First-principles data

gaseous FeO, name: iron monoxide by binary-encounter-Bethe (BEB) theory on G0W0 levels//ωB97X-D3(BJ) (remark: not checked against measurements) -> maximum total electron-impact ionization cross section 6.36 Å², electron energy at which the ionization cross section peaks 94 eV
1T-HfS2, Bi(S) center by G0W0@r²SCAN + r²SCAN+rVV10 relaxation energies (remark: spin-orbit coupling matters here, and is left out; a charge may not be stable; not converged with the cell's size; not checked against measurements) -> (+3/+4) defect level above the top of the valence band 0.43 eV, (-1/0) defect level above the top of the valence band 1.55 eV
amorphous oxide with a metal composition of In:Ga:Zn = 5:1:3, O atom (bonded to 4 In and 1 Zn; 3.61 Å from the defect) at interstitial H (charge -1; as a hydroxyl; nearest metals Ga at 2.3 Å, Zn at 2.4 Å, In at 2.7 Å, Zn at 2.8 Å and In at 2.9 Å) by HSE06 on r²SCAN geometries (remark: such values missed their lab check; a learned potential made the glass; it may ionize in a larger cell; metals trap two of the electrons, and in HSE06 such forms are almost never as stable as charge +1; includes a lasting rearrangement of the glass) -> electric quadrupole coupling constant C_Q of the O-17 nucleus -1.47 MHz
TaN [P-6m2, #187], K(Ta) center by PBEsol on r²SCAN geometries (remark: not checked against measurements; a structure wasn't relaxed in its final electronic state) -> K impurity formation energy, referenced to bulk K and bulk Ta 7.00 eV
a-SiO2 between two TiN(001) contacts (1.7 extra O/nm²), Si atom (bonded to 2 O at 1.63 to 1.71 Å, 1 N at 1.76 Å and 1 Si at 2.56 Å; 1.4 Å from the defect's centre; 2.0 Å into the amorphous SiO2 from the electrode's outer plane) at an O vacancy (2.0 Å into the amorphous SiO2 from the electrode's outer plane) in a stack by r²SCAN ΔSCF (remark: atoms' shifts narrowly missed their lab check; one small model of the interface; the oxide's binding energies are probably too high) -> Si 2p BE (vs. EF, calibrated to one measured line) 102.39 eV
Si0.5Ge0.5(100)-(2×1) slab with every dimer atom bonded to a single Cl, etch step H(g) → H (on the site's own Ge), with the surface's Ge-Si and Ge-Cl parted, and Si-Cl formed (the first reaction of H• near the Ge-Si back bond of (*Si)GeCl3; once the site has reacted with 2 Cl2), bonded neighbors of one Ge in the initial state: Cl (2.17 Å), Cl (2.17 Å), Cl (2.17 Å), Si (2.52 Å), lateral cell area 1.22 nm² by RPBE//r²SCAN+rVV10 (remark: not checked against measurements; includes the strain of a crowded layer; one random arrangement of the alloy) -> E_ads of the reactant prior to reaction (more negative = stronger binding) 0.09 eV
HfZrO4 [Pc, #7], F(O)-Ti(Hf), polar orthorhombic phase, Hf and Zr in alternate (001) planes, charge +2, spin 1/2, on the O site with 1 Hf and 2 Zr at a mean 2.11 Å, about C1 symmetry, nucleus: O with 1 Ti at 2.10 Å, 1 Hf at 2.16 Å, 1 O at 2.22 Å and 1 Zr at 2.36 Å, with the most spin by DFT-HSE06 -> ¹⁷O HFC principal value Aii (lowest in magnitude) 27.5 MHz, intermediate-magnitude principal value of the ¹⁷O hyperfine tensor 29.2 MHz, largest-magnitude principal value of the ¹⁷O hyperfine tensor -248 MHz, core-polarisation term of the isotropic ¹⁷O HFCC 80.1 MHz
rock salt-type AlN:Be,Sn (8.33% Be, 8.33% Sn, relative to all cations), zero stress, one Al40Be4Sn4N48 special quasirandom structure (SQS) by HSE06 on r²SCAN+rVV10 geometries (remark: the same calculation in r2SCAN+rVV10 missed its lab check) -> energy referenced to the wurtzite polymorph 364.5 meV per formula unit
Cu [Fm-3m, #225], ordered alloy with Mn substituting for 1 of 16 Cu atoms, Cu15Mn (neutral, Im-3m), loaded in tension along [110] with the transverse and shear stresses relaxed by DFT-r2SCAN -> true stress σ at a tensile strain of 8.1% 4.87 GPa, true stress σ at a tensile strain of 8.8% 4.69 GPa, true stress σ at a tensile strain of 10% 3.95 GPa
4H-SiC, V(Si)-H(i), most stable geometry for each charge state by DFT-HSE06 (remark: not checked against measurements) -> hydrostatic strain-induced shift in formation energy for charge state q = 0 at ΔV/V = -1.5% 82 meV, hydrostatic strain-induced shift in formation energy for charge state q = 0 at ΔV/V = +1.5% -92 meV, formation energy at -2% (001) biaxial strain relative to the unstrained crystal, q = 0 85 meV, formation energy at +2% (001) biaxial strain relative to the unstrained crystal, q = 0 -249 meV, ΔE_form (-1% strain, uniaxial stress ∥ [100], q = 0, most stable orientation) 16 meV, ΔE_form (+1% strain, uniaxial stress ∥ [100], q = 0, most stable orientation) -57 meV
a-InZnO (In:Zn = 2:1), In atom (with a share of the trapped electrons; neighbours O at 2.15, 2.23, 2.25 and 2.37 Å; nearest metal In at 3.02 Å; 3.83 Å from the defect) at interstitial H (charge -1; as a hydroxyl; nearest metals In at 2.6 Å, In at 2.8 Å, In at 2.8 Å, In at 2.8 Å and In at 3.2 Å) by DFT-r2SCAN (remark: such values missed their lab check, which had only other elements; a learned potential made the glass; it may ionize in a larger cell; metals trap two of the electrons, and in HSE06 such forms are almost never as stable as charge +1; includes a lasting rearrangement of the glass) -> ¹¹⁵In nuclear quadrupole coupling constant (C_Q) -164 MHz, electric-field-gradient (EFG) asymmetry η 0.65
GaAl7N8 [Cm], interstitial Ag, an ordered alloy by DFT-r2SCAN -> Ag–N nearest-neighbour bond length for charge +2 2.05 angstrom, Ag–N nearest-neighbour bond length for charge +1 2.04 angstrom, Ag–N nearest-neighbour bond length for charge -1 2.01 angstrom
HCl adsorbed on clean Ge(100)-p(2×2) with tilted dimers, 6.3 molecules nm⁻², reaction HCl(g) → HCl(surface, split or whole), surface unit cell of 1.28 nm² by rev-vdW-DF2//r²SCAN+rVV10 (remark: r2SCAN+rVV10 missed its lab check on metals; a rebuilt layer, which a real surface needn't reach) -> mean energy of reaction for raising the coverage from 4.7 per nm² to this value -0.39 eV
diamond cubic Si [Fd-3m], Sn on Si's site next to interstitial C, net spin 1 μB at charge +1 and 0 μB at charge 0 by HISS + one-dimensional multiphonon theory with HSE06 coupling (remark: other routes probably dominate; such values missed their lab check badly, and real capture can be far faster) -> electron capture cross section by direct multiphonon emission at room temperature for the defect in charge state +1 7.2e-24 cm², direct multiphonon hole capture cross-section at room temperature, charge state 0 1.9e-17 cm²
MgO [Fm-3m], N on O's site next to N on O's site, charge +2, spin 1, about D2h symmetry, nucleus: O with 6 Mg at 2.06 to 2.17 Å, 3.41 Å from the atom with the most spin, mean of 8 alike by r²SCAN on HSE06 geometries (remark: in a test radical the isotropic part was over 25% off the all-electron value) -> ¹⁷O A_iso -0.46 MHz, ¹⁷O dipolar hyperfine coupling T (A∥ = a_iso + 2T) -0.45 MHz
interfacial boron interstitial in coincidence-matched CoSi2(111)/3C-SiC(111) with Si termination on both slabs, one solute per 1.10 nm² of interface, lattice-matched at 9:13 surface cells with a 13.9° twist, mismatch strain of 1.5% and 1.5% taken up by SiC by DFT-r2SCAN (remark: this method missed its lab check; an idealized interface, with no sites tried inside the SiC; it's nearly two separate defects in one place; on the faces it's nearly two separate defects) -> Rice-Wang change in work of separation per solute atom, solute on the CoSi2 fracture surface (negative if embrittling) 0.44 eV, ΔW_sep (solute on the CoSi2 fracture surface) 0.06 J/m²